Calculations on IrVGe (F-43m) with r2SCAN yield a B0 of 206 GPa. Calculations on In4GaSb3Te3 (Pmm2) with HSE06 yield a calculated band gap Eg of 0.58 eV. Calculations on Sn4Cs4BrCl11 (Pm) with HSE06 yield a highest phonon frequency at q = 0 for the cell used in the calculation of 278.0 cm-1. Calculations on Si4CGe3 (Amm2) (at 9 GPa) with AM05 yield a calculated band gap Eg of 0.00 eV.